FeIr3Zn2 [Cmmm]
functional: r²SCAN
dNN(Fe–Ir): 2.58 Å
dNN(Ir–Zn): 2.59 Å

monoclinic SnNiF₄ [C2, No. 5]
functional: r²SCAN+U+rVV10
dNN(Ni–F): 1.95 Å
dNN(Sn–F): 2.10 Å

monoclinic BaTeF₆ [P2₁/c, No. 14]
functional: r²SCAN
elastic tensor component C46: 3.2 GPa

tetragonal ZnHf₂Sb₃ [P4̄m2, No. 115]
functional: r²SCAN
atomic volume: 22.1 Å³/atom

triclinic IrHf₆N [P1̄, No. 2]
functional: r²SCAN
number of electrons in occupied 5d states per Hf atom: 2.9
centre of gravity of the occupied Hf 5d states with respect to the Fermi energy: -2.18 eV
number of electrons in occupied 5d states per Ir atom: 7.9
centre of gravity of the occupied Ir 5d states with respect to the Fermi energy: -3.59 eV
number of electrons in occupied 2p states per N atom: 4.1
centre of gravity of the occupied N 2p states with respect to the Fermi energy: -5.31 eV

orthorhombic Ir₂Hf₃Sc [Pmc2₁, No. 26]
functional: r²SCAN
DOS at EF: 0.77 per eV per atom

CrTa2O5N [C2/m]
functional: r²SCAN+U
electron effective mass along the b axis: 0.79 m_0
electron mass 2° off the c-axis: 1.1 m_0
mn* at 2° to the bc-plane normal: 5.2 m_0

W2MoAl [Ama2]
functional: r²SCAN
ρλ along the worst axis: 14.5 ×10⁻¹⁶ Ω m²

monoclinic AuPd₄Se [C2/c, No. 15]
functional: r²SCAN
density of states at the Fermi energy including spin-orbit interaction: 0.58 per eV per atom

monoclinic Ga₂AuCl₈ [C2/m, No. 12]
functional: r²SCAN+rVV10
formation energy from the elements: -1.09 eV/atom

spinel Co₂MgO₄
functional: HSE06
theoretical bandgap: 4.15 eV

triclinic Gd₃NCl₆ [P1̄, No. 2]
functional: r²SCAN
shear modulus of elasticity: 21.1 GPa
Young modulus: 52.8 GPa
Poisson's ratio: 0.25
volumetric mass density: 4.77 g cm⁻³
bulk modulus (K): 33.6 GPa
universal anisotropy: 0.44